First-principles data

| compound | space group | system | functional | substitution energy [eV] |
|---|---|---|---|---|
| monoclinic SrB2S4 | Cc, monoclinic | bismuth dopant on a sulfur site (BiS) (site 2 of 4), sublattice concentration 1/24 | r2SCAN | 3.7 |